Q: What does r2SCAN+rVV10//rev-vdW-DF2 give for surface-bound SiBrN(CH$_3$)$_2$ on silicon-terminated C54-TiSi$_2$(111) (remark: the same calculation in rev-vdW-DF2 missed its lab check)?
A: The E$_{form}$ relative to CH$_4$, NH$_3$, SiH$_4$, HBr and H$_2$ gases is 0.01 eV.

Task: estimate the r2SCAN result for one Cl atom replacing one O atom in a-InGaZnO$_4$ (E$_F$ = E$_{CBM}$, chemical potentials from ½Cl$_2$ and ½O$_2$, O site with bonds of 1.90 Å to Ga, 2.13 Å to Zn, and 2.18 and 2.25 Å to In before substitution) (remark: a learned potential made the glass; not checked against measurements; one site in one model; the ion has left its site, so it's more like an interstitial near a neutral vacancy; in a larger cell the conduction band may take its electrons; includes a lasting rearrangement of the glass).
Answer: formation energy at charge -1 2.80 eV